At the DFT (r2SCAN) level, a neutral Sc-on-Ru antisite in Sc2Ru3Co (R-3m) (24-atom cell) shows a DOS within ~0.4 eV of EF of 0.804 states/eV per atom, a spin polarisation near the Fermi level of -13.05 %, a total spin magnetic moment of the cell of 4.263 μ_B and a maximum atom-resolved spin moment of 1.460 μ_B.

At the DFT (r2SCAN) level, a titanium-for-manganese substitution (next to 8 Al and 4 Mn) in rhombohedral Mn5Al8 (R3m, rhombohedral) (1 out of 10) (remark: doubtful) shows a DOS within ~0.4 eV of EF of 0.506 states/eV per atom, a spin polarisation near the Fermi level of -16.13 %, a total spin magnetic moment of the cell of 25.86 μ_B and a maximum atom-resolved spin moment of 3.288 μ_B.

According to SOGGA, a copper-for-cobalt substitution in cubic TiNbMoCo (F-43m, cubic) (1 out of 8) has a DOS within ~0.4 eV of EF of 0.741 states/eV per atom, a spin polarisation near the Fermi level of 3.14 % and a maximum atom-resolved spin moment of 0.166 μ_B.

At the OFR2 level, a neutral Nb interstitial in TaNbN (P-3m1) (24-atom cell) shows a DOS within ~0.4 eV of EF of 0.498 states/eV per atom.

At the hybrid DFT (HSE06) level, tetragonal Mo2IrCo (P4/mmm, tetragonal) shows a DOS within ~0.4 eV of EF of 0.469 states/eV per atom.

According to MS-B86bl, a tantalum-for-scandium substitution in tetragonal ScAlGe (P4/nmm, tetragonal) (1 out of 8) has a DOS within ~0.4 eV of EF of 0.442 states/eV per atom.

At the DFT (r2SCAN) level, Au substituting for Zn in PdAgZnIn (F-43m) (1 in 8) shows a DOS within ~0.4 eV of EF of 0.280 states/eV per atom.

At the hybrid DFT (HSE06) level, a neutral cerium vacancy in tetragonal CeNi2Si2 (I4/mmm, tetragonal) (calculated in a cell of 25 atoms) shows a DOS within ~0.4 eV of EF of 0.679 states/eV per atom.

At the DFT-PBEsol level, fluorite-type cobalt disilicide (Fm-3m, cubic) shows a DOS within ~0.4 eV of EF of 0.369 states/eV per atom.

According to r²SCAN+SOC, a neutral titanium-on-molybdenum antisite (site 1 of 4) in orthorhombic TiNbMo6 (Amm2, orthorhombic) (calculated in a cell of 32 atoms) has a DOS within ~0.4 eV of EF of 0.703 states/eV per atom.

At the HISS level, a phosphorus-for-tellurium substitution (site 1 of 2) in tetragonal In4BiTe3 (I4/mmm, tetragonal) (1 out of 12) shows a DOS within ~0.4 eV of EF of 0.274 states/eV per atom.

At the SCAN level, trigonal Hf3Ir2CuAl3 (P31m, trigonal) shows a DOS within ~0.4 eV of EF of 0.352 states/eV per atom.